{"formula": "La3YAl4O12", "sg": "Im-3m", "xc": "r²SCAN+D3(BJ)-ATM", "calculated energy gap [eV]": 3.86}
{"formula": "ordered Si0.5Sn0.5", "sg": "Imm2", "xc": "HSE06 hybrid DFT", "calculated energy gap [eV]": 0.40}
{"formula": "AlB2N3", "sg": "Cm", "xc": "HSE06@PBE", "calculated energy gap [eV]": 4.50}
{"formula": "Co3Ir", "sg": "P6_3/mmc", "case": "(0001) facet, 6.2 Å thick layer", "xc": "DFT (PBE)", "calculated energy gap [eV]": 0.00}
{"formula": "CsLuS2", "sg": "P6_3/mmc", "case": "(11-20) facet, 9.9 Å thick layer", "xc": "PBEsol+D3", "calculated energy gap [eV]": 1.96}
{"formula": "ordered Mg0.5Zn0.5Te", "sg": "P3m1", "xc": "HSE06@PBE", "calculated energy gap [eV]": 2.08}
{"formula": "W2MoS6", "sg": "Cm", "xc": "DFT-LDA", "calculated energy gap [eV]": 0.80}
{"formula": "AlB2-type yttrium disilicide", "case": "(11-20) facet, 8.1 Å thick layer", "xc": "DFT (PBEsol)", "calculated energy gap [eV]": 0.00, "expt.": "bulk YSi2 (phase not stated): band gap 0 eV (metallic, no gap)"}